tetragonal NdInOSe<sub>2</sub> (space group P4/nmm) (P = 3 GPa) was studied in PBEsol+SOC, where its magnetization M equals 0.6 μB/atom.
SrCr2C2 (space group I4/mmm) (+1% biaxial strain in the (001) plane, other dimensions held) was studied in DFT (PBEsol), where its magnetization M equals 0.0 μB/atom.
rhombohedral zinc manganese fluoride ZnMnF<sub>6</sub> (space group R-3) (in the ZnIrF<sub>6</sub> lattice) was studied in MVS, where its magnetization M equals 0.4 μB/atom. In experiments on unstrained ZnMnF6 (LiSbF6 type, R-3), the saturation moment per atom is 0.359 μB (4.2 K, magnetization vs 1/H).
Within DFT (PBEsol), Co2NiZnN (space group P4/mmm) is found to have a magnetization M of 0.2 μB/atom.
hexagonal tin iron germanide SnFe<sub>3</sub>Ge<sub>2</sub> (space group P6/mmm) (-1.5% axial strain along [11-20] at fixed cross-section) was studied in DFT (PBEsol), where its magnetization M equals 0.6 μB/atom.
η-Mn3N2 (space group I4/mmm) (+3% biaxial strain in the (001) plane, other dimensions held) was studied in hybrid DFT (HSE06), where its magnetization M equals 0.0 μB/atom.
Within DFT (r2SCAN), tetragonal sodium uranium oxide Na<sub>3</sub>UO<sub>4</sub> (space group I4/mmm) is found to have a magnetization M of 0.1 μB/atom.
monoclinic lanthanum iron silicide LaFe<sub>2</sub>Si (space group C2/m) was studied in DFT (r2SCAN), where its magnetization M equals 0.9 μB/atom.
Within WC, cubic MnFeZn<sub>2</sub> intermetallic (space group Fm-3m) is found to have a magnetization M of 1.3 μB/atom.
rhombohedral magnesium cadmium copper oxide MgCdCu<sub>2</sub>O<sub>4</sub> (space group R3m) was studied in DFT (PBEsol), where its magnetization M equals 0.1 μB/atom.
hexagonal TiSTe (space group P-6m2) was studied in DFT (LDA), where its magnetization M equals 0.0 μB/atom.
trigonal FeCo<sub>4</sub>Pd intermetallic (space group P3m1) was studied in hybrid DFT (HSE06), where its magnetization M equals 1.9 μB/atom.
L21 MnCo<sub>2</sub>Al was studied in TM, where its magnetization M equals 1.0 μB/atom. Experimentally, MnCo2Al (Fm-3m) has a saturation moment per atom of 1 μB.
Within BEEF-vdW, Ti5Co (space group P4/mmm) is found to have a magnetization M of 0.0 μB/atom.
Within AM05, monoclinic MoWAu<sub>10</sub> intermetallic (space group C2/m) is found to have a magnetization M of 0.1 μB/atom.
Within B1WC, tetragonal manganese cadmium telluride MnCdTe<sub>2</sub> (space group P-4m2) is found to have a magnetization M of 1.2 μB/atom.